Task: estimate the SCAN result for ordered PtSe$_{0.75}$S$_{0.25}$ [P-1, triclinic] (remark: doubtful: it includes the strain energy of another functional's geometry).
Answer: E$_{form}$ -0.42 eV per atom

Task: estimate the HSE06 hybrid DFT result for Fe$_{2}$Al [I4/mmm, tetragonal] (remark: doubtful: it includes the strain energy of another functional's geometry).
Answer: E$_{form}$ -0.18 eV per atom

Q: What does MACE-MPA-0+D3(BJ) (machine-learned potential) give for Y$_{3}$LuZn$_{4}$P$_{4}$O$_{4}$ [Pm, monoclinic]?
A: The E$_{form}$ is -1.98 eV per atom.

Q: What does MACE-MPA-0 (machine-learned potential) give for NiCu$_{6}$Zn [P4/mmm, tetragonal]?
A: The E$_{form}$ is -0.03 eV per atom.

Task: estimate the DFT (PBEsol) result for Ti$_{12}$Fe$_{3}$Co [C2/m, monoclinic].
Answer: E$_{form}$ -0.21 eV per atom

Task: estimate the HSE06 hybrid DFT result for Pb5S3Te2 [R-3m] (remark: doubtful: it includes the strain energy of another functional's geometry).
Answer: E$_{form}$ -0.51 eV per atom

Q: What does PET-OMat-S (machine-learned potential) give for NiCu3Al6 [P3m1]?
A: The E$_{form}$ is -0.31 eV per atom.

Task: estimate the DFT-LDA result for TlCdF2Br [P4mm] (remark: doubtful: it includes the strain energy of another functional's geometry).
Answer: E$_{form}$ -1.72 eV per atom

Q: What does PBEsol+D3(BJ) give for Ag12SnGeS2O16 [I-4m2] (remark: doubtful: it includes the strain energy of another functional's geometry)?
A: The E$_{form}$ is -0.68 eV per atom.

Q: What does r2SCAN meta-GGA give for Ti$_{7}$Mn$_{2}$ [C2/m, monoclinic]?
A: The E$_{form}$ is -0.07 eV per atom.

Task: estimate the MS-PBEl result for Cu$_{3}$In [P6$_{3}$/mmc, hexagonal] (remark: doubtful: it includes the strain energy of another functional's geometry).
Answer: E$_{form}$ -0.01 eV per atom

Q: What does r2SCAN meta-GGA give for Ag$_{2}$CuPS$_{4}$ [Aem2, orthorhombic]?
A: The E$_{form}$ is -0.31 eV per atom.